Computed values

hexagonal zinc thioindate (P-3m1, #164) / r2SCAN+rVV10 / mean electron mass: 0.27 electron masses
CsSr2PuCl8 (cesium strontium plutonium chloride) (Pmmm, #47) / r2SCAN+rVV10 / mean electron mass: 46.00 electron masses
Li2Co3MnO8 (lithium cobalt manganese oxide) (C2/m, #12) / r2SCAN+U / mean electron mass: 9.20 electron masses
C9H11N3O3S2 (P-1) / r2SCAN+rVV10 / mean electron mass: 4.80 electron masses
O16 P4 V3 (P21/c, #14) / r2SCAN+U / mean electron mass: 3.90 electron masses
F5 K1 N2 O2 S1 (P21/m, #11) / r2SCAN+rVV10 / mean electron mass: 4.20 electron masses
CsBeH3 (cesium beryllium hydride) (C2/m, #12) / DFT (r2SCAN) / mean electron mass: 0.74 electron masses
TlInCl2 (thallium indium chloride) (P4mm, #99) / r2SCAN+rVV10 / mean electron mass: 0.39 electron masses